AgCuSnTe3 (Cc) by r2SCAN+rVV10 -> bulk elastic modulus 49 GPa
KFePO4 (P21/c) by r2SCAN+U -> bulk elastic modulus 50 GPa
Zr4PtGa (P4/mcc) by r²SCAN -> bulk elastic modulus 126 GPa
ZnBe3Te4 (R3m) by r2SCAN+rVV10 -> bulk elastic modulus 58 GPa
Y2O2(TeO3) (P21/c) by r²SCAN -> bulk elastic modulus 62 GPa
La3Sn (Pm-3m) by r²SCAN -> bulk elastic modulus 42 GPa
Ca24Co5ScO36 (P-3) by r2SCAN+U -> bulk elastic modulus 121 GPa
Sc5Ge2Sb2 (Cmce) by r²SCAN -> bulk elastic modulus 77 GPa
ordered In0.5Ga0.5N (Pmc21) by r²SCAN -> bulk elastic modulus 165 GPa
Hf2CuN (Cmcm) by r²SCAN -> bulk elastic modulus 181 GPa
Th5Ge4Se (Immm) by r2SCAN+rVV10 -> bulk elastic modulus 95 GPa
CaGa2Se4 (Cccm) by r²SCAN -> bulk elastic modulus 37 GPa
BaCu9Ge4 (I4/mcm) by PBEsol -> bulk elastic modulus 119 GPa
Sr2PdIn3 (Cm) by r²SCAN -> bulk elastic modulus 46 GPa
Na8Li9Fe4O16 (P1) by r2SCAN+U -> bulk elastic modulus 60 GPa
Mn5Fe (P4/mmm) by r²SCAN -> bulk elastic modulus 81 GPa
Cu2HgSiSe3S (Cm) by r2SCAN+rVV10 -> bulk elastic modulus 73 GPa
Ti4CO (R-3m) by r²SCAN -> bulk elastic modulus 154 GPa
AgCu2AsS4 (Pmn21) by r²SCAN -> bulk elastic modulus 73 GPa
MgSn2As2 (R-3m) by r2SCAN+rVV10 -> bulk elastic modulus 56 GPa
SrHg2In2 (I4/mmm) by r2SCAN+rVV10 -> bulk elastic modulus 51 GPa
ScTi5N6 (C2/m) by r²SCAN -> bulk elastic modulus 281 GPa
Fe8Al3 (R-3m) by PBEsol -> bulk elastic modulus 181 GPa
BaGaN (C2/m) by r²SCAN -> bulk elastic modulus 47 GPa
FeSbS (P21/c) by r2SCAN+rVV10 -> bulk elastic modulus 134 GPa
fergusonite SmNbO4 by r²SCAN -> bulk elastic modulus 140 GPa
FeCoSi2 (P21) by r²SCAN -> bulk elastic modulus 234 GPa
LuTaGe (P4/nmm) by r²SCAN -> bulk elastic modulus 122 GPa
Sc3RuC4 (Immm) by r2SCAN+rVV10 -> bulk elastic modulus 197 GPa
HoNiGe2 (Cmcm) by r²SCAN -> bulk elastic modulus 113 GPa
Sc3HfIr4 (P4/mmm) by r²SCAN -> bulk elastic modulus 181 GPa
GdSb2O4I (P21/c) by r²SCAN -> bulk elastic modulus 46 GPa